DFT results

We ran GFN1-xTB (tight binding) on WSi3C4 (space group #156) and found that its DOS within ~0.2 eV of E_F is 0.250 states/eV per atom, its modulus of rigidity (Hill average) is 96.51 GPa, its isotropic Young's modulus in the Voigt–Reuss–Hill (VRH) scheme is 247.3 GPa, its elastic tensor component C11 is 320.2 GPa, its elastic tensor component C12 is 121.3 GPa and its elastic tensor component C13 is 104.7 GPa. Measurements on SnS2 (P-3m1) find a band gap of 2.1 eV (n-type). When berndtite (SnS2) (space group #164) (+1.6% (0001) biaxial strain) is calculated with GW (G0W0@PBE), the computed E_gap is 1.76 eV.